NbTi2Hf2N5 in Imm2, no. 44, neutral N vacancy (site 5 of 5), 50-atom supercell, elemental reference states by PBEsol => formation enthalpy 2.54 eV
CdAg2O4 in I41/amd, no. 141, neutral Ag vacancy, calculated in a cell of 28 atoms by PBE => mean outward NN displacement Δr around the defect 0.085 angstrom, maximum change in position of a host atom 0.201 angstrom
(1 0 1)-oriented Ru2LaP2 surface in I4/mmm, no. 139, 11.4 Å thick layer by PBE => surface energy σ 1.49 J/m2
MoTaS3Se in P3m1, no. 156 by PBE+D3(BJ) => DOS within ~0.4 eV of E_F 0.356 states/eV per atom
germanium nitride (Ge3N4) in I-43d, no. 220, neutral Ge vacancy, calculated in a cell of 28 atoms by PBE (remark: doubtful) => largest local spin magnetic moment μ_spin 0.257 μ_B
(1 1 0)-oriented L10 titanium aluminide surface, 4.0 Å thick layer by r2SCAN => surface energy σ 1.84 J/m2
SnSiGe2 in P3m1, no. 156 by rev-vdW-DF2 => DOS within ~0.2 eV of E_F 0.078 states/eV per atom
Be6P2BiAs in Fmm2, no. 42 by SevenNet-0 (machine-learned potential) (remark: doubtful: the cell and its end members may not have kept one structure) => ΔH_mix relative to Be3PAs (Pmm2) and Be3PBi (Pmm2) -17.15 meV atom⁻¹
(11-20)-oriented ZrHfN2 surface in P-6m2, no. 187, 7.9 Å thick layer by PET-OMat-S (machine-learned potential) => surface energy σ 1.94 J/m2
YGe3 in Cmcm, (001) surface, 9.7 Å film by r2SCAN+SOC (remark: doubtful: it includes the strain energy of another functional's geometry) => surface energy σ 1.03 J/m2
hexagonal close-packed lanthanum by LDA => DOS within ~0.4 eV of E_F 1.885 states/eV per atom
Fe3Ni2Co in P3m1, no. 156, Pt incorporated on the Ni sublattice (next to 2 Co, 9 Fe and 3 Ni), x_Pt = 25% by TPSS => DOS within ~0.4 eV of E_F 0.759 states/eV per atom, spin polarization near the Fermi level -58.53 %, total magnetic moment per cell 22.26 μ_B, largest local spin magnetic moment μ_spin 2.862 μ_B